Relaxed structures from a DFT study of these cases:
- N on Si's site with added H near the interface of SiO2 on Si0.75Ge0.25(001) strained to Si
- N on Si's site near the interface of SiO2 on Si0.75Ge0.25(001) strained to Si

They can include metastable forms and reference structures, such as a clean host or a free molecule. Learned potentials proposed many of the starting structures, and made any amorphous part.

A periodic cell (Ge20H6NO69Si112, charge -2, net moment 1 μB), relaxed in r2SCAN:
208
Lattice="10.8886 0 0 0 10.8886 0 0.5327 0.1803 30.2467" pbc="T T T"
O 2.866 8.212 0.122
O 8.368 2.73 0.236
Si 1.71 7.132 0.622
Si 3.984 9.327 0.64
Si 1.353 1.298 0.709
Si 4.462 4.131 0.668
Si 7.3 1.589 0.784
Si 7.528 7.404 0.79
Si 9.214 9.123 0.773
Si 9.481 3.778 0.875
Si 2.859 5.426 1.848
Si 5.633 8.22 1.945
Si 2.882 0.048 1.973
Si 8.384 5.537 1.987
Si 0.154 8.226 1.994
Si 5.744 2.793 2.076
Si 8.343 10.865 2.1
Si 0.085 2.582 2.182
Si 4.266 1.423 3.325
Si 1.555 4.058 3.305
Si 4.25 6.796 3.26
Si 7.064 4.17 3.416
Si 9.758 6.823 3.392
Si 1.539 9.566 3.361
Si 6.913 9.56 3.415
Si 9.646 1.286 3.544
Si 2.931 2.771 4.702
Ge 5.58 5.461 4.746
Si 2.931 8.181 4.658
Si 8.362 8.205 4.705
Ge 5.557 0.031 4.784
Si 8.358 2.778 4.789
Ge 0.196 5.405 4.752
Ge 0.175 10.827 4.844
Ge 1.573 1.41 6.146
Ge 1.596 6.833 6.131
Ge 7.001 6.866 6.137
Si 4.21 9.509 6.145
Ge 6.977 1.426 6.179
Si 4.241 4.084 6.16
Si 9.714 4.071 6.186
Si 9.681 9.473 6.203
Si 0.177 2.735 7.548
Si 2.925 5.445 7.544
Si 8.363 5.461 7.505
Si 0.189 8.148 7.549
Si 5.598 8.208 7.525
Si 2.889 10.877 7.522
Si 8.353 10.894 7.521
Si 5.59 2.766 7.559
Si 4.209 1.386 8.871
Si 9.698 1.367 8.898
Si 1.551 4.078 8.891
Si 7.011 4.118 8.871
Si 4.259 6.84 8.905
Si 9.701 6.802 8.899
Si 1.57 9.505 8.91
Si 6.987 9.553 8.874
Si 8.372 2.783 10.236
Si 8.362 8.206 10.225
Ge 5.567 10.901 10.238
Si 2.885 2.732 10.273
Ge 11.06 5.414 10.294
Ge 5.636 5.459 10.283
Si 2.956 8.197 10.324
Ge 11.039 10.836 10.285
Ge 6.918 1.485 11.589
Si 4.236 4.092 11.643
Ge 1.574 1.309 11.694
Si 9.719 4.032 11.714
Ge 1.529 6.849 11.71
Ge 7.05 6.869 11.689
Si 4.33 9.544 11.744
Si 9.666 9.474 11.696
Si 8.274 10.963 12.871
Si 2.978 5.48 13.036
Si 8.406 5.467 13.047
Si 11.071 2.647 13.089
Si 5.556 2.8 13.072
Si 11.051 8.197 13.14
Si 2.876 10.778 13.113
Si 5.767 8.262 13.155
Si 9.452 1.416 14.329
Si 1.661 4.004 14.311
Si 4.236 1.345 14.397
Si 6.885 4.298 14.355
Si 4.253 6.97 14.405
Si 9.782 6.693 14.515
Si 1.303 9.7 14.498
Si 7.162 9.743 14.508
Si 8.139 2.869 15.607
N 8.576 9.408 15.567
Si 2.699 8.2 15.68
Si 2.948 2.709 15.788
Ge 0.277 5.221 15.756
Ge 5.652 5.696 15.832
Ge 5.553 10.906 15.867
Si 9.44 10.826 16.14
Si 8.821 7.889 16.329
O 1.997 1.821 16.823
Si 10.004 3.462 16.869
Si 4.115 4.388 17.019
O 10.863 10.948 16.96
Si 7.11 1.355 17.067
Si 1.814 6.464 17.06
Si 3.979 9.543 17.088
Si 0.479 1.576 17.348
O 8.424 0.431 17.37
Ge 6.928 7.048 17.537
O 2.986 5.441 17.569
O 9.897 8.17 17.57
H 3.122 10.483 17.866
H 9.662 3.861 18.25
O 4.914 3.908 18.358
O 6.633 1.934 18.52
O 1.126 6.926 18.477
Si 5.373 8.521 18.625
Si 10.527 7.399 18.859
O 0.471 1.596 18.967
Si 6.179 3.337 19.163
O 7.458 4.33 19.245
O 9.553 6.141 19.218
Si 7.948 5.875 19.409
O 5.951 9.809 19.51
O 4.744 7.508 19.782
O 10.708 8.338 20.159
Si 10.836 1.317 20.443
O 9.219 1.176 20.675
O 5.652 3.103 20.659
O 0.572 10.783 20.934
O 4.549 0.737 21.041
O 7.734 6.255 20.996
Si 5.583 10.386 20.981
O 0.444 2.573 21.306
O 3.09 2.845 21.375
Si 4.551 7.634 21.384
Si 10.755 9.391 21.367
Si 4.584 2.281 21.533
O 6.936 10.951 21.649
O 3.034 7.195 21.745
Si 8.515 0.256 21.821
O 1.532 4.926 21.781
O 4.89 9.167 21.811
O 9.215 9.685 21.791
Si 1.674 3.308 22.018
O 5.523 6.664 22.233
Si 7.008 6.067 22.427
Si 2.348 6.031 22.631
O 0.668 8.871 22.661
O 6.946 4.503 22.873
O 5.144 2.473 23.049
O 8.776 0.931 23.263
O 3.512 5.192 23.381
O 1.53 2.866 23.56
O 7.732 6.911 23.613
Si 6.181 3.442 23.839
O 1.42 6.679 23.784
Si 0.657 8.078 24.061
H 2.036 3.314 24.246
O 10.039 7.772 24.501
Si 8.143 1.191 24.72
O 7.214 2.512 24.654
O 5.363 4.304 24.938
Si 3.972 5.107 24.92
Si 8.61 7.204 24.941
O 1.388 8.903 25.232
O 7.265 10.776 25.16
O 4.149 6.588 25.515
O 2.786 4.253 25.626
O 9.376 1.485 25.722
O 8.798 5.806 25.746
O 7.953 8.33 25.917
O 5.451 8.877 25.993
H 2.906 10.697 26.108
Si 6.922 9.557 26.182
O 0.779 2.749 26.464
Si 2.134 9.527 26.534
Si 4.535 7.691 26.638
Si 10.167 2.268 26.893
Si 2.067 3.607 26.926
O 3.16 8.395 27.134
O 9.336 3.623 27.243
Si 8.989 5.212 27.244
O 3.15 2.64 27.625
O 1.038 9.986 27.634
O 5.3 4.196 27.664
O 6.983 10.208 27.667
O 5.346 6.877 27.792
O 1.678 4.836 27.88
O 10.207 6.038 27.948
O 5.424 1.474 27.961
O 7.595 5.442 28.02
O 10.334 1.204 28.102
Si 4.619 2.843 28.276
Si 6.019 5.497 28.346
Si 6.198 0.262 28.738
Si 0.603 5.573 28.84
Si 11.077 10.795 28.761
O 10.013 9.779 29.436
O 1.389 6.792 29.54
O 5.138 10.219 29.528
H 7.771 7.337 29.603
O 7.256 0.973 29.714
O 4.511 3.126 29.86
O 10.949 4.482 29.881
O 5.803 5.397 29.948
O 1.141 0.397 29.958
H 2.423 2.511 30.066

A periodic cell (Ge20H6NO69Si112, charge -1), relaxed in r2SCAN:
208
Lattice="10.8886 0 0 0 10.8886 0 0.5327 0.1803 30.2467" pbc="T T T"
O 2.84 8.201 0.135
O 8.339 2.717 0.253
Si 4.453 4.133 0.648
Si 1.678 7.117 0.606
Si 3.96 9.326 0.617
Si 1.321 1.292 0.693
Si 7.266 1.575 0.783
Si 9.456 3.783 0.847
Si 7.498 7.394 0.763
Si 9.188 9.13 0.754
Si 2.837 5.416 1.841
Si 5.61 8.207 1.934
Si 2.85 0.041 1.967
Si 8.352 5.534 1.98
Si 0.133 8.218 1.983
Si 5.713 2.784 2.076
Si 8.313 10.856 2.11
Si 0.059 2.587 2.171
Si 4.243 1.401 3.327
Si 1.528 4.054 3.308
Si 4.234 6.774 3.258
Si 7.035 4.157 3.416
Si 9.74 6.807 3.384
Si 6.88 9.541 3.418
Si 1.509 9.558 3.358
Si 9.636 1.275 3.538
Si 2.902 2.75 4.714
Si 2.903 8.165 4.662
Si 8.334 8.177 4.723
Si 8.337 2.755 4.797
Ge 0.174 5.396 4.761
Ge 5.559 5.445 4.755
Ge 5.534 10.906 4.795
Ge 0.155 10.815 4.854
Ge 1.571 6.817 6.136
Ge 1.556 1.383 6.163
Ge 6.957 1.402 6.188
Si 9.697 4.048 6.192
Si 4.22 4.062 6.164
Ge 6.989 6.819 6.155
Si 4.188 9.488 6.151
Si 9.648 9.466 6.208
Si 2.904 5.429 7.549
Si 8.334 5.4 7.547
Si 0.147 8.126 7.549
Si 5.598 8.186 7.523
Si 2.869 10.85 7.549
Si 0.157 2.708 7.566
Si 5.569 2.737 7.57
Si 8.327 10.883 7.555
Si 4.212 1.351 8.896
Si 9.675 1.354 8.938
Si 6.983 4.04 8.935
Si 1.534 4.054 8.897
Si 4.269 6.812 8.89
Si 9.671 6.771 8.906
Si 1.508 9.484 8.913
Si 6.958 9.53 8.901
Si 8.33 8.17 10.242
Si 2.879 2.704 10.271
Si 8.33 2.694 10.347
Ge 5.621 5.431 10.302
Ge 11.024 5.375 10.289
Si 2.937 8.173 10.259
Ge 10.994 10.814 10.322
Ge 5.56 10.876 10.295
Ge 1.58 6.782 11.621
Ge 1.556 1.303 11.687
Si 4.247 4.031 11.651
Si 9.67 4.047 11.746
Ge 7.007 6.853 11.718
Si 9.634 9.416 11.728
Si 4.221 9.527 11.719
Ge 6.961 1.296 11.778
Si 2.927 5.392 13.012
Si 0.274 8.171 13.005
Si 11.01 2.607 13.05
Si 5.584 2.765 13.1
Si 8.419 5.539 13.117
Si 5.581 8.197 13.097
Si 2.849 10.803 13.142
Si 8.217 10.654 13.179
Si 9.533 1.281 14.343
Si 1.563 3.974 14.279
Si 4.218 1.365 14.431
Si 6.933 4.262 14.38
Si 4.166 6.876 14.381
Si 9.912 6.843 14.465
Si 1.272 9.659 14.489
Si 6.799 9.373 14.766
Si 8.218 2.775 15.559
Si 2.933 2.793 15.746
Ge 11.157 5.275 15.735
Si 2.685 8.181 15.682
Ge 5.662 5.691 15.8
Ge 5.465 10.936 15.969
N 7.566 8.438 16.056
Si 9.289 8.483 16.083
Si 9.819 10.757 16.18
Si 9.985 3.538 16.856
Si 7.25 1.263 17.038
O 2.085 2.059 16.967
Si 4.126 4.399 16.964
O 11.087 0.257 17.147
Si 1.829 6.447 17.065
Si 3.798 9.631 17.132
O 8.527 0.262 17.23
Ge 6.742 7.285 17.371
Si 0.569 1.804 17.483
O 3.024 5.45 17.583
O 9.81 8.148 17.622
H 2.823 10.519 17.817
O 4.877 3.683 18.218
H 9.538 3.97 18.192
O 6.868 1.964 18.478
O 1.103 6.903 18.459
Si 5.202 8.606 18.634
Si 10.511 7.383 18.859
Si 6.21 3.328 19.044
O 7.3 4.53 19.028
O 0.491 1.9 19.095
O 9.518 6.137 19.198
Si 7.895 6.024 19.282
O 5.871 9.859 19.495
O 4.7 7.53 19.79
O 10.725 8.288 20.176
Si 10.842 1.382 20.505
O 5.713 3.111 20.556
O 9.218 1.242 20.702
O 0.549 10.784 20.807
O 7.618 6.367 20.871
O 4.531 0.798 21.032
Si 5.542 10.431 20.977
O 3.123 2.953 21.28
Si 10.747 9.411 21.319
Si 4.503 7.674 21.394
Si 4.608 2.36 21.457
O 0.47 2.499 21.528
O 6.918 10.969 21.622
O 2.991 7.207 21.741
O 9.199 9.704 21.712
Si 8.499 0.271 21.797
O 4.826 9.218 21.799
O 1.49 4.911 21.873
Si 1.745 3.299 22.075
O 5.495 6.736 22.255
Si 6.996 6.15 22.351
O 0.65 8.954 22.648
Si 2.314 6.057 22.656
O 6.967 4.583 22.795
O 5.158 2.581 22.972
O 8.765 0.885 23.266
O 3.502 5.248 23.4
O 7.778 6.972 23.519
O 1.799 2.796 23.604
Si 6.209 3.524 23.769
O 1.394 6.746 23.79
Si 0.647 8.157 24.047
H 2.31 3.275 24.261
O 10.034 7.859 24.513
O 7.237 2.573 24.57
Si 8.118 1.224 24.694
O 5.411 4.378 24.895
Si 4.001 5.151 24.921
Si 8.598 7.263 24.886
O 1.396 8.981 25.21
O 7.195 10.85 25.172
O 4.15 6.626 25.529
O 9.348 1.509 25.708
O 2.849 4.268 25.653
O 8.771 5.866 25.706
O 7.899 8.374 25.851
O 5.404 8.928 26.019
Si 6.883 9.6 26.162
H 2.901 10.746 26.172
O 0.766 2.775 26.438
Si 2.115 9.565 26.539
Si 4.505 7.729 26.656
Si 10.15 2.3 26.862
Si 2.058 3.622 26.907
O 3.12 8.416 27.149
O 9.321 3.663 27.2
Si 8.959 5.249 27.193
O 3.114 2.646 27.644
O 0.992 9.997 27.631
O 5.265 4.211 27.655
O 6.976 10.217 27.666
O 5.311 6.905 27.815
O 1.649 4.852 27.857
O 10.172 6.065 27.928
O 5.404 1.485 27.955
O 7.564 5.465 27.979
O 10.312 1.243 28.087
Si 4.593 2.852 28.264
Si 5.992 5.515 28.326
Si 6.173 0.264 28.721
Si 11.032 10.819 28.74
Si 0.565 5.58 28.806
O 9.962 9.808 29.429
O 1.348 6.789 29.536
O 5.108 10.218 29.512
H 7.76 7.333 29.572
O 7.222 0.96 29.723
O 10.908 4.482 29.848
O 4.5 3.125 29.855
O 5.8 5.396 29.937
O 1.09 0.4 29.957
H 2.414 2.5 30.06

A periodic cell (Ge20H6NO69Si112, charge -1), relaxed in r2SCAN:
208
Lattice="10.8886 0 0 0 10.8886 0 0.5327 0.1803 30.2467" pbc="T T T"
O 2.861 8.204 0.14
O 8.362 2.724 0.246
Si 4.457 4.128 0.649
Si 1.7 7.118 0.606
Si 3.983 9.326 0.624
Si 1.334 1.28 0.69
Si 7.29 1.577 0.767
Si 7.513 7.391 0.766
Si 9.207 9.118 0.758
Si 9.479 3.781 0.855
Si 2.855 5.42 1.845
Si 5.632 8.212 1.94
Si 2.875 0.048 1.964
Si 8.373 5.536 1.98
Si 0.154 8.218 1.985
Si 5.735 2.785 2.065
Si 8.338 10.863 2.095
Si 0.083 2.587 2.173
Si 4.265 1.412 3.323
Si 1.546 4.064 3.309
Si 4.252 6.782 3.259
Si 7.051 4.165 3.409
Si 9.757 6.815 3.386
Si 1.53 9.567 3.353
Si 6.906 9.56 3.41
Si 9.652 1.281 3.534
Si 2.928 2.767 4.709
Si 2.927 8.18 4.661
Si 8.358 8.203 4.716
Ge 5.561 0.034 4.789
Si 8.359 2.771 4.791
Ge 0.199 5.412 4.76
Ge 5.583 5.46 4.751
Ge 0.179 10.829 4.845
Ge 1.571 1.407 6.149
Ge 1.596 6.835 6.136
Ge 6.997 6.862 6.142
Si 4.211 9.512 6.145
Ge 6.978 1.424 6.182
Si 4.242 4.084 6.162
Si 9.715 4.074 6.184
Si 9.685 9.478 6.205
Si 8.366 5.466 7.515
Si 5.603 8.211 7.534
Si 2.892 10.883 7.531
Si 8.358 10.899 7.532
Si 0.182 2.738 7.556
Si 5.596 2.768 7.566
Si 2.928 5.451 7.552
Si 0.194 8.154 7.561
Si 4.215 1.388 8.88
Si 9.705 1.37 8.909
Si 1.552 4.084 8.9
Si 7.013 4.124 8.881
Si 4.265 6.842 8.916
Si 9.709 6.803 8.908
Si 1.572 9.512 8.923
Si 6.989 9.559 8.883
Si 8.378 2.789 10.245
Si 8.367 8.211 10.233
Ge 5.575 10.908 10.247
Si 2.891 2.738 10.281
Ge 11.068 5.421 10.305
Ge 5.644 5.467 10.295
Si 2.961 8.203 10.334
Ge 11.047 10.845 10.299
Ge 6.922 1.492 11.597
Ge 1.582 1.318 11.703
Si 9.725 4.038 11.722
Si 4.242 4.098 11.65
Ge 1.534 6.856 11.72
Ge 7.058 6.874 11.699
Si 4.338 9.549 11.748
Si 9.671 9.481 11.703
Si 8.277 0.082 12.877
Si 2.984 5.488 13.043
Si 11.077 2.654 13.098
Si 5.564 2.808 13.08
Si 8.413 5.473 13.057
Si 11.055 8.204 13.149
Si 2.888 10.788 13.117
Si 5.773 8.269 13.161
Si 9.455 1.425 14.332
Si 1.668 4.01 14.317
Si 4.247 1.352 14.404
Si 6.891 4.306 14.366
Si 4.26 6.976 14.414
Si 9.788 6.698 14.526
Si 1.318 9.705 14.496
Si 7.165 9.75 14.515
Si 8.146 2.875 15.617
N 8.583 9.41 15.561
Si 2.707 8.207 15.687
Si 2.955 2.715 15.794
Ge 0.283 5.224 15.763
Ge 5.659 5.705 15.841
Ge 5.558 10.911 15.874
Si 9.442 10.829 16.141
Si 8.822 7.895 16.337
O 2.004 1.821 16.819
Si 10.015 3.462 16.876
O 10.873 10.946 16.941
Si 4.12 4.394 17.025
Si 7.117 1.359 17.075
Si 1.819 6.471 17.066
Si 3.983 9.551 17.095
Si 0.488 1.571 17.348
O 8.431 0.431 17.371
Ge 6.932 7.055 17.544
O 2.992 5.449 17.57
O 9.901 8.179 17.571
H 3.123 10.495 17.864
H 9.676 3.863 18.257
O 4.921 3.908 18.357
O 6.638 1.935 18.524
O 1.129 6.936 18.477
Si 5.376 8.527 18.632
Si 10.53 7.408 18.863
O 0.475 1.574 18.962
Si 6.185 3.339 19.168
O 7.464 4.331 19.239
O 9.558 6.146 19.213
Si 7.954 5.875 19.409
O 5.953 9.816 19.511
O 4.745 7.511 19.781
O 10.709 8.346 20.16
Si 10.838 1.315 20.443
O 9.22 1.174 20.671
O 5.655 3.109 20.662
O 0.575 10.788 20.95
O 4.549 0.743 21.038
O 7.735 6.255 20.992
Si 5.583 10.392 20.983
O 0.442 2.585 21.287
O 3.09 2.852 21.371
Si 4.552 7.638 21.385
Si 10.755 9.395 21.374
Si 4.582 2.286 21.532
O 3.034 7.201 21.744
O 6.936 10.957 21.651
Si 8.516 0.258 21.819
O 1.531 4.934 21.771
O 4.892 9.171 21.811
O 9.213 9.686 21.795
Si 1.67 3.315 22.006
O 5.523 6.667 22.232
Si 7.007 6.067 22.423
Si 2.349 6.033 22.624
O 0.664 8.866 22.667
O 6.947 4.504 22.872
O 5.141 2.475 23.049
O 8.778 0.936 23.261
O 3.514 5.19 23.371
O 1.517 2.872 23.548
O 7.734 6.912 23.606
Si 6.182 3.443 23.836
O 1.427 6.676 23.787
Si 0.658 8.07 24.064
H 2.038 3.311 24.228
O 10.045 7.757 24.515
Si 8.137 1.189 24.712
O 7.212 2.513 24.656
O 5.365 4.307 24.938
Si 3.97 5.103 24.909
Si 8.608 7.198 24.936
O 7.257 10.772 25.149
O 1.387 8.899 25.237
O 4.138 6.581 25.516
O 2.787 4.242 25.615
O 9.364 1.471 25.73
O 8.781 5.797 25.743
O 7.949 8.323 25.913
O 5.445 8.872 25.984
H 2.897 10.7 26.122
Si 6.917 9.55 26.164
O 0.772 2.739 26.458
Si 2.131 9.52 26.535
Si 4.53 7.688 26.629
Si 10.161 2.26 26.887
Si 2.061 3.598 26.907
O 3.161 8.393 27.141
O 9.335 3.616 27.249
Si 8.979 5.203 27.235
O 3.139 2.633 27.622
O 1.035 9.97 27.647
O 5.292 4.191 27.664
O 6.978 10.2 27.655
O 5.345 6.876 27.788
O 1.674 4.83 27.866
O 10.195 6.034 27.945
O 5.417 1.472 27.96
O 7.592 5.431 28.028
O 10.334 1.2 28.106
Si 4.608 2.84 28.265
Si 6.013 5.495 28.334
Si 6.194 0.254 28.717
Si 0.598 5.566 28.816
Si 11.06 10.78 28.753
O 9.986 9.764 29.424
O 1.38 6.785 29.53
O 5.135 10.213 29.519
H 7.772 7.337 29.575
O 7.253 0.957 29.705
O 4.495 3.121 29.856
O 10.951 4.477 29.87
O 5.794 5.399 29.942
O 1.098 0.361 29.986
H 2.404 2.473 30.025

A periodic cell (Ge20H6NO69Si112, charge +1), relaxed in r2SCAN:
208
Lattice="10.8886 0 0 0 10.8886 0 0.5327 0.1803 30.2467" pbc="T T T"
O 2.831 8.203 0.143
O 8.339 2.73 0.243
Si 1.669 7.119 0.597
Si 3.947 9.33 0.619
Si 1.303 1.276 0.692
Si 4.42 4.134 0.652
Si 7.479 7.386 0.746
Si 9.168 9.118 0.734
Si 7.259 1.592 0.761
Si 9.466 3.781 0.837
Si 2.818 5.421 1.84
Si 5.6 8.206 1.922
Si 2.839 0.043 1.967
Si 8.347 5.534 1.959
Si 0.115 8.22 1.967
Si 5.704 2.789 2.062
Si 8.302 10.861 2.075
Si 0.057 2.587 2.169
Si 4.22 6.779 3.241
Si 4.233 1.408 3.311
Si 1.514 4.061 3.298
Si 1.488 9.561 3.344
Si 7.025 4.164 3.395
Si 9.724 6.812 3.366
Si 6.873 9.555 3.387
Si 9.618 1.273 3.511
Si 2.889 8.169 4.64
Si 2.895 2.761 4.693
Ge 0.161 5.404 4.738
Ge 5.548 5.453 4.731
Si 8.322 8.196 4.693
Si 8.327 2.757 4.769
Ge 0.13 10.822 4.832
Ge 5.524 10.909 4.766
Ge 1.533 1.397 6.124
Si 4.21 4.074 6.141
Ge 1.56 6.819 6.111
Ge 6.961 6.854 6.117
Si 4.175 9.497 6.117
Ge 6.943 1.405 6.154
Si 9.683 4.059 6.157
Si 9.635 9.472 6.191
Si 0.143 2.721 7.531
Si 5.569 2.752 7.533
Si 2.888 5.433 7.529
Si 8.33 5.449 7.477
Si 0.159 8.145 7.521
Si 5.556 8.189 7.508
Si 2.856 10.868 7.492
Si 8.291 10.874 7.527
Si 4.186 1.367 8.832
Si 6.982 4.108 8.846
Si 9.654 1.352 8.871
Si 1.519 4.061 8.877
Si 4.231 6.815 8.894
Si 9.672 6.795 8.855
Si 1.546 9.49 8.879
Si 6.914 9.524 8.888
Si 2.886 2.714 10.236
Si 8.338 2.775 10.213
Si 8.303 8.146 10.201
Ge 11.001 10.812 10.228
Ge 5.48 10.878 10.249
Ge 5.61 5.433 10.268
Ge 11.027 5.422 10.25
Si 2.926 8.18 10.302
Ge 6.856 1.478 11.542
Ge 1.536 1.295 11.605
Si 4.222 4.066 11.63
Si 9.624 9.44 11.613
Si 9.68 4.07 11.662
Ge 1.529 6.804 11.675
Ge 7.008 6.816 11.706
Si 4.25 9.507 11.779
Si 8.257 10.958 12.758
Si 0.237 2.739 12.945
Si 2.989 5.464 13.027
Si 10.923 8.059 13.046
Si 5.519 2.75 13.071
Si 8.355 5.397 13.098
Si 2.743 10.775 13.111
Si 5.786 8.269 13.162
Si 9.624 1.365 14.069
Si 1.688 3.988 14.308
Si 4.16 1.292 14.353
Si 6.88 4.156 14.438
Si 4.311 6.904 14.399
Si 1.268 9.404 14.475
Si 7.292 9.758 14.481
Si 9.724 6.653 14.561
Si 10.237 10.49 15.435
Si 8.389 2.718 15.514
N 8.728 9.521 15.541
Ge 5.39 10.607 15.644
Si 2.7 7.994 15.743
Si 2.938 2.656 15.806
Ge 0.301 5.205 15.758
Ge 5.707 5.667 15.912
Si 8.874 7.989 16.368
O 1.902 1.776 16.759
O 10.584 0.24 16.908
Si 10.025 3.536 16.931
O 5.982 0.722 17.083
Si 4.178 4.287 17.062
Si 3.876 9.444 17.073
Si 7.213 1.673 17.18
Si 1.845 6.306 17.153
Si 0.407 1.633 17.394
O 10.024 8.197 17.542
Ge 6.953 7.192 17.579
O 3.016 5.279 17.671
H 3.035 10.527 17.651
H 9.455 4 18.21
O 5.112 3.671 18.255
O 1.172 6.865 18.523
O 7.285 2.243 18.661
Si 5.314 8.578 18.671
Si 10.614 7.473 18.892
O 0.463 1.481 18.982
Si 6.346 3.439 19.274
O 9.581 6.284 19.289
O 7.4 4.629 19.42
Si 7.978 6.13 19.544
O 5.863 9.88 19.515
O 4.708 7.54 19.795
O 10.853 8.483 20.111
Si 10.861 1.341 20.503
O 9.244 1.188 20.703
O 5.716 3.058 20.67
Si 5.563 10.418 21.028
O 4.533 0.767 21.117
O 7.795 6.521 21.114
O 0.625 10.861 21.078
O 0.472 2.673 21.223
O 3.126 2.936 21.315
Si 4.522 7.659 21.416
Si 10.81 9.439 21.413
Si 4.587 2.323 21.563
O 6.955 10.956 21.621
Si 8.532 0.248 21.837
O 1.535 4.983 21.778
O 3.006 7.243 21.776
O 4.895 9.182 21.837
O 9.241 9.682 21.757
Si 1.703 3.369 21.983
O 5.492 6.66 22.218
Si 7 6.165 22.493
Si 2.34 6.065 22.666
O 0.675 8.854 22.693
O 6.982 4.575 22.85
O 5.139 2.566 23.063
O 8.78 0.9 23.283
O 3.512 5.216 23.388
O 1.567 2.855 23.5
O 7.624 7.001 23.723
Si 6.213 3.518 23.834
O 1.412 6.68 23.833
Si 0.637 8.073 24.104
H 2.083 3.262 24.205
O 10.009 7.765 24.5
O 7.24 2.555 24.614
Si 8.121 1.203 24.724
O 5.409 4.389 24.935
Si 3.974 5.12 24.928
Si 8.583 7.249 25.005
O 7.209 10.81 25.159
O 1.35 8.905 25.275
O 4.091 6.597 25.545
O 2.817 4.205 25.607
O 9.339 1.474 25.747
O 8.754 5.834 25.781
O 7.981 8.395 25.985
O 5.447 8.868 25.974
H 2.863 10.73 26.11
Si 6.895 9.585 26.184
O 0.745 2.751 26.424
Si 4.515 7.71 26.642
Si 2.117 9.549 26.552
Si 10.144 2.276 26.891
Si 2.03 3.609 26.889
O 3.162 8.439 27.158
O 9.32 3.631 27.254
Si 8.941 5.211 27.262
O 3.071 2.647 27.66
O 5.216 4.216 27.672
O 1.03 9.995 27.671
O 6.931 10.235 27.67
O 1.618 4.866 27.804
O 5.325 6.898 27.803
O 5.363 1.496 27.96
O 7.544 5.407 28.043
O 10.135 6.05 27.998
O 10.329 1.229 28.12
Si 4.549 2.856 28.276
Si 5.967 5.504 28.342
Si 6.141 0.285 28.721
Si 0.569 5.57 28.807
Si 11.031 10.795 28.76
O 9.944 9.773 29.408
O 1.362 6.781 29.525
O 5.088 10.241 29.53
H 7.733 7.328 29.558
O 7.202 0.987 29.708
O 4.457 3.123 29.872
O 10.964 4.461 29.868
O 1.042 0.35 30.026
H 2.375 2.457 30.019
O 5.751 5.409 29.953
